NaAgTa2O6 [C2/m], (110) surface by r2SCAN => surface energy 0.6 J/m²